Computed values

crystalline InGaZnO4 (R3m) at a substitutional Ti doping level of 1.4×10²¹/cm³ (In-site fraction 11.1%) (Ga/Zn layer-ordered crystal, periodic neutral dopants, pristine r2SCAN cell, no SOC) was studied in TASK on r²SCAN geometries (remark: not checked against measurements; dopant states pin the Fermi level, so the carrier count is an estimate), where its mean energy of the third-lowest majority-spin Ti d level in the conduction band (above the valence band edge) equals 6.19 eV, its bottom of the third-lowest majority-spin Ti d level in the conduction band (above the valence band edge) equals 5.76 eV, its top of the third-lowest majority-spin Ti d level in the conduction band (above the valence band edge) equals 6.63 eV, its filling of the third-lowest majority-spin Ti d level in the conduction band equals 0.0 % and its share on Ti of the third-lowest majority-spin Ti d level in the conduction band equals 45 %.